Simulation summary

- orthorhombic B3 Ca1 O7 Y1 in Cmm2, orthorhombic: DFT-r2SCAN net magnetic moment μ 0.00 μ_B/atom
- hexagonal Be1 Ni1 O3 in P6$_{3}$/mmc, hexagonal: r²SCAN+U net magnetic moment μ 0.00 μ_B/atom
- monoclinic Pb2 Se5 in C2, monoclinic: r²SCAN+rVV10 net magnetic moment μ 0.00 μ_B/atom
- tetragonal Al2 Nb1 O12 Sr4 Ta1 in P4/mmm, tetragonal: DFT-HSE06 net magnetic moment μ 0.00 μ_B/atom
- Bi2PdO4 in P4/ncc: DFT-PBEsol net magnetic moment μ 0.00 μ_B/atom
- chalcopyrite BeSnAs$_{2}$: DFT-HSE06 net magnetic moment μ 0.00 μ_B/atom
- rhombohedral Nb3 O12 Ta5 in R3, rhombohedral: DFT-HSE06 net magnetic moment μ 0.00 μ_B/atom
- monoclinic Ag1 As2 Na1 Se4 in Pc, monoclinic: DFT-r2SCAN net magnetic moment μ 0.00 μ_B/atom
- Mn2Ge in P-62m: DFT-r2SCAN net magnetic moment μ 2.09 μ_B/atom
- trigonal Bi2 Mg1 Pb2 in P$\bar{3}$m1, trigonal: DFT-r2SCAN net magnetic moment μ 0.00 μ_B/atom
- hexagonal Ga1 Ni3 Te2 in P6$_{3}$/mmc, hexagonal: DFT-r2SCAN net magnetic moment μ 0.00 μ_B/atom
- trigonal Cd1 Nb6 S8 in P$\bar{3}$, trigonal: DFT-r2SCAN net magnetic moment μ 0.00 μ_B/atom
- KMo4O6 in P4/mbm: DFT-r2SCAN net magnetic moment μ 0.00 μ_B/atom
- tetragonal Ba1 F8 Xe1 in P422, tetragonal: r²SCAN+rVV10 net magnetic moment μ 0.00 μ_B/atom
- cubic Mn2 Si1 W1 in Fm$\bar{3}$m, cubic: DFT-PBEsol net magnetic moment μ 0.00 μ_B/atom
- orthorhombic Be8 Si3 in Ibam, orthorhombic: DFT-r2SCAN net magnetic moment μ 0.00 μ_B/atom
- monoclinic Bi1 O12 Tb1 V2 W2 in P2$_{1}$, monoclinic: r²SCAN+U (remark: 4f moments left out) net magnetic moment μ 0.22 μ_B/atom
- TaPdPt2 in P21/m: DFT-r2SCAN net magnetic moment μ 0.00 μ_B/atom
- cubic Al2 N1 Pt1 Zr3 in Fd$\bar{3}$m, cubic: DFT-PBEsol net magnetic moment μ 0.00 μ_B/atom
- orthorhombic Ag3 Au1 Ga4 Te8 in P222$_{1}$, orthorhombic: r²SCAN+rVV10 net magnetic moment μ 0.00 μ_B/atom
- Zr(TeO3)2 in Pa-3: PBE0 net magnetic moment μ 0.00 μ_B/atom
- monoclinic gadolinium metaborate in C2/m, monoclinic: DFT-r2SCAN net magnetic moment μ 0.00 μ_B/atom
- MgZr3N2Cl6 in P3m1: vdW-DF-cx net magnetic moment μ 0.00 μ_B/atom
- orthorhombic Ca1 Ge1 N2 in P2$_{1}$2$_{1}$2$_{1}$, orthorhombic: DFT-r2SCAN net magnetic moment μ 0.00 μ_B/atom
- rhombohedral Bi1 Sb2 Sn1 in R3m, rhombohedral: r²SCAN+rVV10 net magnetic moment μ 0.00 μ_B/atom
- InAlN2 in Pna21: r²SCAN+rVV10 net magnetic moment μ 0.00 μ_B/atom
- rhombohedral N1 Na1 Sn1 in R3m, rhombohedral: r²SCAN+rVV10 net magnetic moment μ 0.00 μ_B/atom
- tetragonal Cu1 Ni6 O12 in I4$_{1}$/amd, tetragonal: DFT-r2SCAN net magnetic moment μ 0.05 μ_B/atom
- orthorhombic antimony dioxide in Pbcn, orthorhombic: r²SCAN+rVV10 net magnetic moment μ 0.00 μ_B/atom
- orthorhombic Mn1 Ni3 Sb3 Ti2 in Imm2, orthorhombic: DFT-r2SCAN net magnetic moment μ 0.54 μ_B/atom
- rhombohedral Hf1 N16 Sc6 Ta1 Zr6 in R$\bar{3}$m, rhombohedral: DFT-r2SCAN net magnetic moment μ 0.00 μ_B/atom
- orthorhombic Bi1 Cs4 Fe1 O6 in Amm2, orthorhombic: r²SCAN+U net magnetic moment μ 0.00 μ_B/atom